compound & symmetry & theory & lattice constant a [Å] & lattice constant c [Å] \\
\hline
rhombohedral NaLiNb2O6 & No. 146 & PBEsol & 5.273 & 14.82 \\